{"compound": "calcium copper silicate (CaCuSi4O10)", "space_group": "P4/ncc", "method": "r2SCAN", "root-mean-square displacement of Ca along one axis at 0 K [Å]": 0.049, "root-mean-square displacement of Cu along one axis at 0 K [Å]": 0.040, "root-mean-square displacement of Si along one axis at 0 K [Å]": 0.042, "root-mean-square displacement of O along one axis at 0 K [Å]": 0.062}
{"compound": "Cu2Cr3HfSe8", "space_group": "R-3m", "method": "r2SCAN", "root-mean-square displacement of Cu along one axis at 0 K [Å]": 0.048, "root-mean-square displacement of Cr along one axis at 0 K [Å]": 0.044, "root-mean-square displacement of Hf along one axis at 0 K [Å]": 0.037, "root-mean-square displacement of Se along one axis at 0 K [Å]": 0.041}
{"compound": "PtCoNd2O6", "space_group": "P21/c", "method": "r²SCAN+U", "root-mean-square displacement of Nd along one axis at 0 K [Å]": 0.032, "root-mean-square displacement of Co along one axis at 0 K [Å]": 0.039, "root-mean-square displacement of Pt along one axis at 0 K [Å]": 0.025, "root-mean-square displacement of O along one axis at 0 K [Å]": 0.055}
{"compound": "Al2BaTeO6", "space_group": "C2/c", "method": "r2SCAN", "root-mean-square displacement of Ba along one axis at 0 K [Å]": 0.036, "root-mean-square displacement of Al along one axis at 0 K [Å]": 0.044, "root-mean-square displacement of Te along one axis at 0 K [Å]": 0.034, "root-mean-square displacement of O along one axis at 0 K [Å]": 0.060}